OFR2 predicts that a neutral Hf vacancy (site 1 of 2) in Hf2ZrN2 (R3m) (35-atom cell) (remark: doubtful: the average over energy may be far from the value at the Fermi level itself, and can even change the other way) has a density of states within about 0.4 eV of the Fermi level of 0.551 states/eV per atom. r²SCAN gives AlVLa3S7 (#173) (remark: not the ground state) a largest spin moment on one atom of 2.444 μB. r²SCAN+SOC gives Zr substituting for Ti (14-fold site) in ordered Hf0.5Ti1.5Al (#164) (5.56% Zr doping) a density of states within about 0.4 eV of the Fermi level of 0.917 states/eV per atom. GGA-PBEsol predicts that a (11-20) slab of AlGa2BAs4 (#160) (5.8 Å thick layer) has an electron affinity of 4.56 eV. r²SCAN+rVV10 gives a neutral K monovacancy in KH4MnO2Cl3 (#2) (simulation box of 44 atoms) a net spin moment of the cell of 19 μB and a largest spin moment on one atom of 4.285 μB. HISS gives a neutral Pd monovacancy (site 2 of 4) in In3Pd7 (#12) (simulation box of 30 atoms) a density of states within about 0.4 eV of the Fermi level of 0.229 states/eV per atom. GGA-PBEsol predicts that Zr substituting for Bi (6-fold site) in BiO2 (C2/c) (1 in 12) (remark: doubtful: it relaxed to a cell whose proportions differ from the given one's by over 8%) has a substitution energy of -5.98 eV. HSE gives GaInMgTe4 (#82) a computed widest gap near the Fermi level of 2.146 eV and a computed gap between filled and empty levels of 2.146 eV. r²SCAN gives BiScO4 (#65) a bulk modulus of 166 GPa. r²SCAN predicts that an atomically thin sheet of VMo2Se5Te (remark: doubtful) has an ionization energy of 5.64 eV. HSE predicts that P substituting for N (next to 4 In, 1 Sc and 1 Y) in YScIn2N4 (Cmmm) (1 in 16) has a computed widest gap near the Fermi level of 0.463 eV and a computed gap between filled and empty levels of 0.463 eV. HSE predicts that Li substituting for Ga (4-fold site) in SnGa3Ni4Sr2 (#21) (on 1 of 9 sublattice sites) has a density of states within about 0.4 eV of the Fermi level of 0.447 states/eV per atom. HSE predicts that a neutral Cu monovacancy in CuBa (#166) (simulation box of 28 atoms) (remark: doubtful: the average over energy may be far from the value at the Fermi level itself, and can even change the other way) has a density of states within about 0.4 eV of the Fermi level of 0.653 states/eV per atom. r²SCAN gives a (110) slab of AgCaBa4 (#123) (11.6 Å thick layer) a work function of 2.29 eV. r²SCAN+D3(BJ)-ATM predicts that an atomically thin sheet of InGeS3 (#162) (4-layer) has a cleavage energy of 0.23 J/m2. r²SCAN+rVV10 gives an atomically thin sheet of 2H-vanadium disulfide (4-layer) a computed band gap of 0.00 eV. GGA-PBEsol gives Ta substituting for Cd in stannite Cu2CdGeSe4 (I-42m) (1 in 4) a substitution energy of 1.33 eV. PET-OMat-S (machine-learned potential) predicts that Bi substituting for Sn in SnCu2BeSe4 (#82) (on 1 of 4 sublattice sites) has a substitution energy of 0.80 eV. r²SCAN predicts that the (001) surface of Cr3Mn4 (I4/mmm) (9.7 Å film) has a work function of 4.16 eV. r²SCAN+rVV10 predicts that the (001) surface of Ni2Cu (C2/c) (6.1 Å film) has a density of states within about 0.2 eV of the Fermi level of 1.032 states/eV per atom, a spin polarisation near the Fermi level of -66.36 % and a largest spin moment on one atom of 0.822 μB. r²SCAN gives a neutral Pt monovacancy (13-fold site) in Pt4SrB (#191) (simulation box of 36 atoms) a density of states within about 0.4 eV of the Fermi level of 0.440 states/eV per atom. RS-DDH gives YGaN2 (P3121) a computed band gap of 4.04 eV. SCAN+rVV10 gives Zn2HgMgTe4 (#156) a hole mass (harmonic mean over directions) of 0.170 m_e. MACE-MPA-0 (machine-learned potential) predicts that SrS6 (C2/c) has a bulk modulus of 13 GPa. r²SCAN predicts that CdAg2GeTeS3 (#1) has a mean electron mass of 0.14 m_e. r²SCAN+D3(BJ)-ATM predicts that neutral antisite Ga on the vanadium sublattice (site 1 of 2) in Ga2RuV5 (#115) (relative to the pure elements, supercell of 32 atoms) has a defect formation energy of 0.32 eV. LDA predicts that CePd2Zn3 (P6/mmm) has a density of states within about 0.4 eV of the Fermi level of 1.929 states/eV per atom, a spin polarisation near the Fermi level of 37.90 % and a largest spin moment on one atom of 0.549 μB. HSE gives a (11-20) slab of In5N4P (#160) (7.2 Å thick layer) an ionization energy of 5.41 eV. r²SCAN predicts that CaTa4O11 (P6322) has an energy of formation of -3.21 eV/atom. GGA-PBEsol predicts that NiAs-type titanium monosulfide has a density of states within about 0.4 eV of the Fermi level of 0.559 states/eV per atom. r²SCAN gives In substituting for Cd in chalcopyrite CdGeAs2 (I-42d) (1 in 10) (remark: doubtful) a substitution energy of 0.44 eV. HSE predicts that Cu substituting for Pt in Zn4AuPtLa2 (#38) (on 1 of 4 sublattice sites) has a substitution energy of 1.88 eV.